First-principles data

Crystal & Space group & System & Method & Remark & Result \\
\hline
MnP-type zirconium monotelluride & Pnma & r2SCAN-relaxed structure, b < c < a & PBEsol + Boltzmann transport with a constant mean free path & the same calculation in r2SCAN missed its lab check & ordinary low-field Hall coefficient R_H for B ∥ a at 295 K (negative for electrons) -18.9 ×10⁻¹⁰ m³/C; ordinary Hall coefficient for B ∥ b and ω_cτ ≪ 1 at 295 K (R_H < 0 for electrons) 7.63 ×10⁻¹⁰ m³/C; 295 K low-field ordinary Hall coefficient (B along c, electrons negative, holes positive) -19.2 ×10⁻¹⁰ m³/C; ordinary R_H at 295 K (low-field limit, directional average, negative if electron-like) -10.2 ×10⁻¹⁰ m³/C \\
LaRh3Ga2 & P6/mmm & geometry optimized at the r²SCAN level & r²SCAN + Boltzmann transport with a constant mean free path & this method missed its lab check; may not be converged; so anisotropic that a polycrystal's value can lie far from the mean & ordinary low-field Hall coefficient R_H for B ∥ a at 295 K (negative for electrons) -0.739 ×10⁻¹⁰ m³/C; 295 K low-field ordinary Hall coefficient (B along c, electrons negative, holes positive) 10.3 ×10⁻¹⁰ m³/C; ordinary R_H at 295 K (low-field limit, directional average, negative if electron-like) 2.93 ×10⁻¹⁰ m³/C \\
HfPtAl & P-62m & geometry optimized at the r²SCAN level & r²SCAN+SOC + Boltzmann transport with a constant relaxation time & the same calculation in r2SCAN missed its lab check on Hall coefficients for a constant mean free path; so anisotropic that a polycrystal's value can lie far from the mean & ordinary low-field Hall coefficient R_H for B ∥ a at 295 K (negative for electrons) 5.59 ×10⁻¹⁰ m³/C; 295 K low-field ordinary Hall coefficient (B along c, electrons negative, holes positive) 13.9 ×10⁻¹⁰ m³/C; ordinary R_H at 295 K (low-field limit, directional average, negative if electron-like) 8.35 ×10⁻¹⁰ m³/C \\
alpha-titanium aluminum carbide 312 & - & geometry optimized at the r²SCAN level & LAK + Boltzmann transport with a constant relaxation time & the same calculation in r2SCAN missed its lab check on Hall coefficients for a constant mean free path; so anisotropic that a polycrystal's value can lie far from the mean & ordinary low-field Hall coefficient R_H for B ∥ a at 295 K (negative for electrons) 1.97 ×10⁻¹⁰ m³/C; 295 K low-field ordinary Hall coefficient (B along c, electrons negative, holes positive) 0.702 ×10⁻¹⁰ m³/C; ordinary R_H at 295 K (low-field limit, directional average, negative if electron-like) 1.55 ×10⁻¹⁰ m³/C \\
LaIrIn5 & P4/mmm & r2SCAN structure & HSE06 + Boltzmann transport with a constant relaxation time & the same calculation in r2SCAN missed its lab check on Hall coefficients for a constant mean free path & ordinary low-field Hall coefficient R_H for B ∥ a at 295 K (negative for electrons) 1.18 ×10⁻¹⁰ m³/C; 295 K low-field ordinary Hall coefficient (B along c, electrons negative, holes positive) -4.36 ×10⁻¹⁰ m³/C; ordinary R_H at 295 K (low-field limit, directional average, negative if electron-like) -0.667 ×10⁻¹⁰ m³/C \\
BaZn2 & C2/c & structure relaxed with r2SCAN, axes chosen so that a > b > c & r²SCAN+SOC + Boltzmann transport with a constant relaxation time & the same calculation in r2SCAN missed its lab check on Hall coefficients for a constant mean free path; in the main functional it relaxed into a higher symmetry; the mean Hall coefficient's sign depends on the scattering that is assumed & ordinary R_H at 295 K (low-field limit, directional average, negative if electron-like) 1.34 ×10⁻¹⁰ m³/C \\
BaAg2Ge2 & I4/mmm & geometry optimized at the r²SCAN level & PBEsol + Boltzmann transport with a constant relaxation time & the same calculation in r2SCAN missed its lab check on Hall coefficients for a constant mean free path & ordinary low-field Hall coefficient R_H for B ∥ a at 295 K (negative for electrons) 0.885 ×10⁻¹⁰ m³/C; 295 K low-field ordinary Hall coefficient (B along c, electrons negative, holes positive) -0.388 ×10⁻¹⁰ m³/C; ordinary R_H at 295 K (low-field limit, directional average, negative if electron-like) 0.460 ×10⁻¹⁰ m³/C \\
NbIr3 & Pm-3m & r2SCAN structure & LAK + Boltzmann transport with a constant relaxation time & the same calculation in r2SCAN missed its lab check on Hall coefficients for a constant mean free path & 295 K ordinary Hall coeff. (low field, − for electrons, + for holes) 3.40 ×10⁻¹⁰ m³/C \\
Pt5GaP & P4/mmm & r2SCAN structure & HSE06 + Boltzmann transport with a constant mean free path & the same calculation in r2SCAN missed its lab check; the lattice has imaginary phonons at 295 K in one or more functionals; a component's sign depends on the scattering that is assumed & ordinary low-field Hall coefficient R_H for B ∥ a at 295 K (negative for electrons) -1.70 ×10⁻¹⁰ m³/C; 295 K low-field ordinary Hall coefficient (B along c, electrons negative, holes positive) 28.8 ×10⁻¹⁰ m³/C; ordinary R_H at 295 K (low-field limit, directional average, negative if electron-like) 8.48 ×10⁻¹⁰ m³/C \\
CsCl-type RhIn & Pm-3m & geometry optimized at the r²SCAN level & HSE06 + Boltzmann transport with a constant mean free path & the same calculation in r2SCAN missed its lab check; the lattice has imaginary phonons at 295 K in one or more functionals; the mean Hall coefficient's sign depends on the scattering that is assumed & 295 K ordinary Hall coeff. (low field, − for electrons, + for holes) -2.20 ×10⁻¹⁰ m³/C \\
A15 Mo3Ge & Pm-3n & r2SCAN structure & r²SCAN+SOC + Boltzmann transport with a constant relaxation time & the same calculation in r2SCAN missed its lab check on Hall coefficients for a constant mean free path; the mean Hall coefficient's sign depends on the scattering that is assumed & 295 K ordinary Hall coeff. (low field, − for electrons, + for holes) 0.586 ×10⁻¹⁰ m³/C \\
rocksalt lanthanum monoselenide & Fm-3m & geometry optimized at the r²SCAN level & r²SCAN + Boltzmann transport with a constant mean free path & this method missed its lab check; without dispersion, so weakly bound layers or chains may lie too far apart & 295 K ordinary Hall coeff. (low field, − for electrons, + for holes) -2.87 ×10⁻¹⁰ m³/C \\
La2Pd2Pb & P4/mbm & r2SCAN structure & HSE06 + Boltzmann transport with a constant relaxation time & the same calculation in r2SCAN missed its lab check on Hall coefficients for a constant mean free path; the mean Hall coefficient's sign depends on the scattering that is assumed & ordinary low-field Hall coefficient R_H for B ∥ a at 295 K (negative for electrons) 2.85 ×10⁻¹⁰ m³/C; 295 K low-field ordinary Hall coefficient (B along c, electrons negative, holes positive) -0.050 ×10⁻¹⁰ m³/C; ordinary R_H at 295 K (low-field limit, directional average, negative if electron-like) 1.88 ×10⁻¹⁰ m³/C \\
Cu3Al & Pmmn & r2SCAN structure, axes a < c < b & HSE06 + Boltzmann transport with a constant mean free path & the same calculation in r2SCAN missed its lab check & ordinary low-field Hall coefficient R_H for B ∥ a at 295 K (negative for electrons) 0.496 ×10⁻¹⁰ m³/C; ordinary Hall coefficient for B ∥ b and ω_cτ ≪ 1 at 295 K (R_H < 0 for electrons) 0.443 ×10⁻¹⁰ m³/C; 295 K low-field ordinary Hall coefficient (B along c, electrons negative, holes positive) 0.400 ×10⁻¹⁰ m³/C; ordinary R_H at 295 K (low-field limit, directional average, negative if electron-like) 0.446 ×10⁻¹⁰ m³/C \\
Ca5Pt2 & C2/c & r2SCAN structure, axes b < c < a & LAK + Boltzmann transport with a constant mean free path & the same calculation in r2SCAN missed its lab check & ordinary R_H at 295 K (low-field limit, directional average, negative if electron-like) -3.67 ×10⁻¹⁰ m³/C \\
Li2AgPb & F-43m & - & PBEsol + Boltzmann transport with electron-phonon scattering & the same calculation in r2SCAN missed its lab check on Hall coefficients for a constant mean free path & 295 K ordinary Hall coeff. (low field, − for electrons, + for holes) 2.38 ×10⁻¹⁰ m³/C; 295 K carrier Hall mobility (phonon scattering only) 20 cm²/Vs \\
MgZn2-type CsNa2 & - & geometry optimized at the r²SCAN level & PBEsol + Boltzmann transport with a constant relaxation time & the same calculation in r2SCAN missed its lab check on Hall coefficients for a constant mean free path & ordinary low-field Hall coefficient R_H for B ∥ a at 295 K (negative for electrons) -10.1 ×10⁻¹⁰ m³/C; 295 K low-field ordinary Hall coefficient (B along c, electrons negative, holes positive) 1.82 ×10⁻¹⁰ m³/C; ordinary R_H at 295 K (low-field limit, directional average, negative if electron-like) -6.10 ×10⁻¹⁰ m³/C \\
NaTl-type LiCd & - & geometry optimized at the r²SCAN level & r²SCAN+SOC + Boltzmann transport with a constant mean free path & the same calculation in r2SCAN missed its lab check & 295 K ordinary Hall coeff. (low field, − for electrons, + for holes) 0.670 ×10⁻¹⁰ m³/C \\
La2Zn5Sn & Cmcm & r²SCAN geometry, a < c < b setting & r²SCAN+SOC + Boltzmann transport with a constant relaxation time & the same calculation in r2SCAN missed its lab check on Hall coefficients for a constant mean free path; the mean Hall coefficient's sign depends on the scattering that is assumed; so anisotropic that a polycrystal's value can lie far from the mean & ordinary low-field Hall coefficient R_H for B ∥ a at 295 K (negative for electrons) -6.18 ×10⁻¹⁰ m³/C; ordinary Hall coefficient for B ∥ b and ω_cτ ≪ 1 at 295 K (R_H < 0 for electrons) 1.29 ×10⁻¹⁰ m³/C; 295 K low-field ordinary Hall coefficient (B along c, electrons negative, holes positive) 7.66 ×10⁻¹⁰ m³/C; ordinary R_H at 295 K (low-field limit, directional average, negative if electron-like) 0.922 ×10⁻¹⁰ m³/C \\
LiRh3 & Imm2 & r²SCAN geometry, a < c < b setting & LAK + Boltzmann transport with a constant relaxation time & the same calculation in r2SCAN missed its lab check on Hall coefficients for a constant mean free path; so anisotropic that a polycrystal's value can lie far from the mean & ordinary low-field Hall coefficient R_H for B ∥ a at 295 K (negative for electrons) 0.454 ×10⁻¹⁰ m³/C; ordinary Hall coefficient for B ∥ b and ω_cτ ≪ 1 at 295 K (R_H < 0 for electrons) 0.917 ×10⁻¹⁰ m³/C; 295 K low-field ordinary Hall coefficient (B along c, electrons negative, holes positive) 1.13 ×10⁻¹⁰ m³/C; ordinary R_H at 295 K (low-field limit, directional average, negative if electron-like) 0.834 ×10⁻¹⁰ m³/C \\
NbBe2 & Fd-3m & geometry optimized at the r²SCAN level & r²SCAN + Boltzmann transport with a constant mean free path & this method missed its lab check; the bands' parts of the mean Hall coefficient nearly cancel, so unequal scattering could change even its sign & 295 K ordinary Hall coeff. (low field, − for electrons, + for holes) 3.46 ×10⁻¹⁰ m³/C \\
Heusler Ni2ZrGa & - & geometry optimized at the r²SCAN level & r²SCAN+SOC + Boltzmann transport with a constant relaxation time & the same calculation in r2SCAN missed its lab check on Hall coefficients for a constant mean free path; the lattice has imaginary phonons at 295 K in one or more functionals; the mean Hall coefficient's sign depends on the scattering that is assumed & 295 K ordinary Hall coeff. (low field, − for electrons, + for holes) 0.241 ×10⁻¹⁰ m³/C \\
BaPd2Sb2 & I4/mmm & r2SCAN structure & r²SCAN+SOC + Boltzmann transport with a constant mean free path & the same calculation in r2SCAN missed its lab check; without dispersion, so weakly bound layers or chains may lie too far apart & ordinary low-field Hall coefficient R_H for B ∥ a at 295 K (negative for electrons) 1.04 ×10⁻¹⁰ m³/C; 295 K low-field ordinary Hall coefficient (B along c, electrons negative, holes positive) -0.908 ×10⁻¹⁰ m³/C; ordinary R_H at 295 K (low-field limit, directional average, negative if electron-like) 0.392 ×10⁻¹⁰ m³/C \\
LuAu3Al7 & R-3c & r2SCAN structure & PBEsol + Boltzmann transport with a constant mean free path & the same calculation in r2SCAN missed its lab check; so anisotropic that a polycrystal's value can lie far from the mean & ordinary low-field Hall coefficient R_H for B ∥ a at 295 K (negative for electrons) 10.9 ×10⁻¹⁰ m³/C; 295 K low-field ordinary Hall coefficient (B along c, electrons negative, holes positive) 5.25 ×10⁻¹⁰ m³/C; ordinary R_H at 295 K (low-field limit, directional average, negative if electron-like) 9.03 ×10⁻¹⁰ m³/C \\
L12 ZrIr3 & Pm-3m & geometry optimized at the r²SCAN level & HSE06 + Boltzmann transport with a constant mean free path & the same calculation in r2SCAN missed its lab check & 295 K ordinary Hall coeff. (low field, − for electrons, + for holes) 2.32 ×10⁻¹⁰ m³/C \\
C14 Laves phase KAu2 & P63/mmc & geometry optimized at the r²SCAN level & PBEsol + Boltzmann transport with a constant mean free path & the same calculation in r2SCAN missed its lab check & ordinary low-field Hall coefficient R_H for B ∥ a at 295 K (negative for electrons) -0.721 ×10⁻¹⁰ m³/C; 295 K low-field ordinary Hall coefficient (B along c, electrons negative, holes positive) -4.95 ×10⁻¹⁰ m³/C; ordinary R_H at 295 K (low-field limit, directional average, negative if electron-like) -2.13 ×10⁻¹⁰ m³/C \\
ZrAs (zirconium monoarsenide) & Fm-3m & geometry optimized at the r²SCAN level & LAK + Boltzmann transport with a constant mean free path & the same calculation in r2SCAN missed its lab check; the lattice has imaginary phonons at 295 K in one or more functionals & 295 K ordinary Hall coeff. (low field, − for electrons, + for holes) -1.99 ×10⁻¹⁰ m³/C \\
rocksalt tantalum carbide & - & geometry optimized at the r²SCAN level & r²SCAN+SOC + Boltzmann transport with a constant mean free path & the same calculation in r2SCAN missed its lab check & 295 K ordinary Hall coeff. (low field, − for electrons, + for holes) -0.966 ×10⁻¹⁰ m³/C \\
NiRhAs & P4/nmm & geometry optimized at the r²SCAN level & PBEsol + Boltzmann transport with a constant relaxation time & the same calculation in r2SCAN missed its lab check on Hall coefficients for a constant mean free path & ordinary low-field Hall coefficient R_H for B ∥ a at 295 K (negative for electrons) -3.60 ×10⁻¹⁰ m³/C; 295 K low-field ordinary Hall coefficient (B along c, electrons negative, holes positive) 2.10 ×10⁻¹⁰ m³/C; ordinary R_H at 295 K (low-field limit, directional average, negative if electron-like) -1.70 ×10⁻¹⁰ m³/C \\
NiBe & Pm-3m & r2SCAN structure & PBEsol + Boltzmann transport with a constant mean free path & the same calculation in r2SCAN missed its lab check; the lattice has imaginary phonons at 295 K in one or more functionals; the mean Hall coefficient's sign depends on the scattering that is assumed & 295 K ordinary Hall coeff. (low field, − for electrons, + for holes) -0.627 ×10⁻¹⁰ m³/C \\
NaAu2 & Fd-3m & geometry optimized at the r²SCAN level & PBEsol + Boltzmann transport with a constant relaxation time & the same calculation in r2SCAN missed its lab check on Hall coefficients for a constant mean free path & 295 K ordinary Hall coeff. (low field, − for electrons, + for holes) -0.856 ×10⁻¹⁰ m³/C \\
NiAs-type PtPb & - & - & r²SCAN + Boltzmann transport with electron-phonon scattering & this method missed its lab check on Hall coefficients for a constant mean free path & ordinary low-field Hall coefficient R_H for B ∥ a at 295 K (negative for electrons) -0.361 ×10⁻¹⁰ m³/C; 295 K low-field ordinary Hall coefficient (B along c, electrons negative, holes positive) -0.340 ×10⁻¹⁰ m³/C; ordinary R_H at 295 K (low-field limit, directional average, negative if electron-like) -0.354 ×10⁻¹⁰ m³/C; phonon-limited Hall mobility at 295 K from direction-averaged transport coefficients 2.2 cm²/Vs \\